Calculated properties

Compound  Space group  Method  Bulk modulus [GPa]
Ba₃MnO₈Ti₂  P-3m1  r²SCAN+U  87